Calculated properties

With PBEsol, we obtain for a neutral Mo vacancy in TaMoC2 in P-6m2 (36-atom cell, from the pure elements) a defect formation energy of 6.2 eV.

Calculations on a neutral Al vacancy in Al2Au in I4/mcm (24-atom cell) with PBEsol yield a density of states N(E) averaged over approximately E$_{F}$ ± 0.4 eV of 0.362 states/eV per atom.

With PW91, we obtain for a neutral C monovacancy (V$_{C}$) (site 2 of 3) in SiC in P3m1, #156 (24-site supercell) (remark: doubtful) a calculated largest energy gap near the Fermi level of 0.448 eV. In experiments on undoped SiC (4H, P63mc), the band gap is 3.26 eV (below 5 K).

Calculations on a Br-on-S substitution (Br$_{S}$) (next to 2 Mo and 1 Sn) in SnMoS$_{4}$ in Pmmn, #59 (1 in every 16 substituted) with PBE+D3(BJ) yield a lattice parameter a of 3.360 angstrom, a b-axis length of 11.78 angstrom, a c lattice constant of 6.260 angstrom, a mean dopant–neighbour distance over the 3 closest atoms of 2.783 angstrom and a relative change in mean atomic volume of 3.431 %.

Calculations on ordered PdSe$_{1.5}$S$_{0.5}$ in Pc, #7 with LDA (remark: doubtful) yield a density of states N(E) averaged over approximately E$_{F}$ ± 0.4 eV of 0.229 states/eV per atom.

With MS2, we obtain for a (001)-cut slab of TaSi$_{2}$ (around 8 angstroms thick, outermost silicon swapped out for germanium) a WF of 4.2 eV.

With PBEsol, we obtain for In substituting for Cd in Cd4Se3S in P-43m (1 in 16) a calculated largest energy gap near the Fermi level of 0.470 eV and a calculated gap between the highest occupied and lowest unoccupied levels of 0.000 eV.

With MEAM (force field), we obtain for Fe$_{2}$CoNi$_{2}$(110) surface in I4mm, #107 (film thickness 5.2 Å) a surface energy of 2.1 J/m^2.